r2SCAN gives Hf2NiS4 [Cm] a field gradient Vzz (Ni) of -0.77 ×10²¹ V/m², a field gradient's asymmetry (Ni) of 0.05, a quadrupole coupling size (Ni) of 3.01 MHz and a highest NQR line (Ni) of 1.51 MHz.